First-principles data

We ran SOGGA on a neutral missing Ru atom (v_Ru) (11-fold site) in hexagonal ZrRu6P4 (P-6m2) (33-atom cell, from the pure elements) (remark: doubtful: it includes the strain energy of another functional's geometry) and found that its ΔEf is 2.08 eV.
When a (110) film of Pd2AgGa (about 8 Å thick, with Cu for the outermost Ag) is calculated with GGA-PBEsol, the average nearest-neighbor distance ⟨dNN⟩ is 2.557 Å, the distance between the outermost atomic planes is 6.535 Å and the nearest-neighbour distance from a substitution site to the rest of the slab is 2.614 Å.